Na<sub>2</sub>AuSn<sub>3</sub> (P6<sub>3</sub>/mmc), neutral Na-site vacancy (VNa) (16-fold site), 24 atoms/cell
functional: DFT-r2SCAN
calculated E<sub>gap</sub> (HOMO-LUMO): 0.000 eV

In<sub>3</sub>GaP<sub>2</sub>Sb<sub>2</sub> (P1)
functional: mBEEF
calculated E<sub>gap</sub> (HOMO-LUMO): 0.115 eV

InAl5P5Sb (Cm), neutral P vacancy (site 3 of 5), 36-atom cell
functional: mBJ
calculated E<sub>gap</sub> (HOMO-LUMO): 0.175 eV

hexagonal gallium phosphide, substitutional Ti impurity at the Ga site (TiGa), 1 of 18 replaced
functional: DFT-HSE06
calculated E<sub>gap</sub> (HOMO-LUMO): 0.839 eV
net spin magnetic moment per cell: 1 Bohr magnetons
highest spin moment of any atom: 0.825 Bohr magnetons

YLu<sub>2</sub>TaO<sub>7</sub> (Cmcm), substitutional Hf impurity at the Lu site (HfLu), 1 of 8 replaced
functional: CAM-B3LYP
calculated E<sub>gap</sub> (HOMO-LUMO): 4.449 eV
net spin magnetic moment per cell: 1 Bohr magnetons
highest spin moment of any atom: 0.158 Bohr magnetons

ScIn<sub>2</sub>N<sub>3</sub> (P-3m1), substitutional Ti impurity at the Sc site (TiSc), 1 of 4 replaced
functional: r²SCAN0
calculated E<sub>gap</sub> (HOMO-LUMO): 2.289 eV
net spin magnetic moment per cell: 1 Bohr magnetons
highest spin moment of any atom: 0.802 Bohr magnetons

NiZrF6 (R-3), neutral Ni vacancy, 32-atom cell
functional: MN15
calculated E<sub>gap</sub> (HOMO-LUMO): 0.000 eV

In<sub>4</sub>GaAlSb<sub>6</sub> (P3m1), neutral Sb-site vacancy (VSb) (site 4 of 6), 36 atoms/cell
functional: TM
calculated E<sub>gap</sub> (HOMO-LUMO): 0.000 eV